Q: What does PBEsol give for the (11-20) surface of InAlN2 (P3m1) (8.3 Å film)?
A: The electron affinity χ is 4.3 eV.

Q: What does revTPSS give for the (11-20) face of 9R-ZnS (R3m, no. 160) (film 7.5 angstroms in thickness)?
A: The electron affinity χ is 3.1 eV.
Experimentally, ZnS (cubic, F-43m) has an electron affinity of 3.9 eV (298 K).

Q: What does revTPSS give for the (11-20) surface of Al2AsSb (R3m) (14.6 Å film)?
A: The electron affinity χ is 4.5 eV.

Task: estimate the LDA result for a (110) thin film of PbSnS$_2$ (~12 Å thick ({100} of the parent cubic lattice), outermost Pb replaced by Mg).
Answer: electron affinity χ 3.6 eV

Q: What does rVV10 give for a 2D sheet of SiP (C2/m, no. 12) (3L)?
A: The electron affinity χ is 4.2 eV.

Q: What does HSE06@PBE give for a sheet of β-GaSe (P63/mmc) (1 layer)?
A: The electron affinity χ is 3.4 eV.
Experimentally, GaSe (phase not stated) has an electron affinity of 3.35 eV.

Task: estimate the HSE06 result for a 2D sheet of ordered Mg$_{0.5}$Cd$_{0.5}$Cl$_2$ (C2/m, no. 12) (1L).
Answer: electron affinity χ 3.2 eV

Q: What does PBEsol give for the (11-20) face of wurtzite MgTe (P6$_3$mc, no. 186) (film 9.1 angstroms in thickness)?
A: The electron affinity χ is 3.3 eV.

Q: What does PBEsol give for a 2D sheet of GeSe?
A: The electron affinity χ is 3.4 eV.

Q: What does PBE give for the (010) face of ordered In$_{0.75}$Ga$_{0.25}$N (Cm, no. 8) (film 8.7 angstroms in thickness)?
A: The electron affinity χ is 4.9 eV.

Q: What does HSE06 give for the (11-20) surface of Mg3STe2 (P-3m1) (8.0 Å film)?
A: The electron affinity χ is 3.5 eV.

Task: estimate the r2SCAN+D3(BJ) result for a 2D sheet of 2H-WSSe (2L) (remark: doubtful).
Answer: electron affinity χ 4.8 eV

Q: What does r2SCAN give for the (110) face of HfGeTe$_4$ (Cmc2$_1$, no. 36) (film 7.7 angstroms in thickness)?
A: The electron affinity χ is 4.4 eV.

Task: estimate the PBEsol result for the (11-20) face of Al$_2$Ga$_2$InAs$_5$ (R3m, no. 160) (film 4.1 angstroms in thickness).
Answer: electron affinity χ 3.7 eV

Q: What does PBEsol give for the (010) face of ordered Sc$_{0.5}$Al$_{0.5}$N (Pna2$_1$, no. 33) (film 10.3 angstroms in thickness)?
A: The electron affinity χ is 2.0 eV.

Q: What does PBE give for a (010) thin film of AlGaInAs$_3$ (thickness ≈ 10 Å, indexed as {100} in the underlying tetragonal cell, P substituted for the outermost As)?
A: The electron affinity χ is 4.3 eV.